Computed values

r2SCAN+rVV10 run on F-43m copper(I) iodide (110) covered by P-4m2 InGaAs2 (100) [zincblende (110)] finished: work of separation = 0.91 J/m², shortest distance across = 2.32 Å, interface dipole = -0.05 eV
r2SCAN+rVV10 with HSE06 band edges run on Pmn21 tungsten ditelluride (001)/F-43m boron phosphide (110) interface (remark: this method failed a lab check: a barrier's change between two metals on one substrate) finished: electron barrier = 0.93 eV, hole barrier = 1.02 eV